Calculated properties

formula & symmetry & system & functional & result \\
\hline
ZrCoH3 & Cmcm, orthorhombic & +1.5% equibiaxial strain in (001) & GGA-PBE & longest Zr bond length in the first coordination shell 2.218 Å; lattice strain perpendicular to the (001) planes -1.363 % \\
Zr2Ti3N5 & C2/m & at 4.5 GPa & r²SCAN & longest Zr bond length in the first coordination shell 2.282 Å; relative change in volume ΔV/V0 -1.637 % \\
ordered Hf0.6Zr0.4S2 & C2/m, monoclinic & [010] axis strained uniaxially by -1% & PBE+D3(BJ) & longest Zr bond length in the first coordination shell 2.560 Å; average lateral strain 0.169 % \\
ZrTa4C5 & C2/m, monoclinic & +0.8% equibiaxial strain in (001) & r²SCAN & longest Zr bond length in the first coordination shell 2.318 Å; lattice strain perpendicular to the (001) planes -0.400 % \\